Calculated properties

| crystal | symmetry | method | net magnetization [μ_B/atom] |
|---|---|---|---|
| LuTe | P-6m2 | DFT (r2SCAN) | 0.4 |
| Ba1 S3 Sn1 | Pnma, #62 | HSE06+D3 | 0.0 |
| Al1 Cs1 F4 | I4$_1$/a, #88 | DFT (r2SCAN) | 0.0 |
| shandite Rh$_3$Tl$_2$S$_2$ | - | DFT (r2SCAN) | 0.0 |
| epsilon-ZrH2 | I4/mmm | DFT (r2SCAN) | 0.0 |
| BaBNF2 | P321 | DFT (r2SCAN) | 0.0 |
| KAlO2 | Ima2 | r2SCAN+rVV10 | 0.0 |
| inverse perovskite Ti$_3$AlN | - | DFT (r2SCAN) | 0.0 |
| Mg2Pd5Zn3 | Pmmm | DFT (PBEsol) | 0.0 |
| Ca1 H1 Pb1 Tl5 | P4/nmm, #129 | r2SCAN+rVV10 | 0.0 |
| Nb1 O6 Rb1 W1 | P2$_1$2$_1$2$_1$, #19 | DFT (r2SCAN) | 0.0 |
| Mo2Ga2C | P63/mmc | DFT (r2SCAN) | 0.0 |
| LiGe2SbTe4 | Cmmm | r2SCAN+rVV10 | 0.0 |
| Y$_3$CH$_2$Cl$_2$ | P3m1, #156 | DFT (PBE) | 0.0 |
| Hf3 N12 Sc2 Ti7 | P-3m1, #164 | DFT (r2SCAN) | 0.0 |
| Al4 Li1 Ni3 | P4/mmm, #123 | DFT (r2SCAN) | 0.0 |